When the point defect V_W^0 (site 2 of 2) in ordered Ta0.5Nb0.5WCo6 (space group P3m1) (pure-element reservoirs, 48-atom supercell) is calculated with r2SCAN+rVV10 (remark: doubtful: it includes the strain energy of another functional's geometry), the formation enthalpy is 1.82 eV.